{"compound": "low quartz (silicon(IV) oxide)", "system": "substitutional sulfur impurity at the oxygen site adjacent to a substitutional tin impurity at the silicon site (SO–SnSi), spin-polarized, total moment 0 μB at charge state +2 and 1 μB at charge state +1, not the lowest-energy structure but a metastable one at charge state +1", "method": "DD-r2SCAN", "remark": "it has rearranged away from the named sites; one charge is never the lowest (negative U); one vibration describes it poorly; such values missed their lab check", "Huang Rhys factor (charge +2, from the geometry of charge +1)": 81, "effective phonon energy (charge +2, along the +2/+1 configuration coordinate) [meV]": 22, "Huang Rhys factor (charge +1, from the geometry of charge +2)": 130, "effective phonon energy (charge +1, along the +2/+1 configuration coordinate) [meV]": 16, "emission width at 0 K (electron capture at charge +2) [eV]": 0.59, "emission width at 0 K (hole capture at charge +1) [eV]": 0.52}
{"compound": "MoF6 adsorbed on Mo(321) precovered with 7.2 CO per nm²", "system": "1.11 nm² cell", "method": "optB88-vdW//rev-vdW-DF2", "remark": "a rough estimate, and no saddle; the path's top lies elsewhere", "energy to press the molecule through the layer, relative to the gas [eV]": 0.09}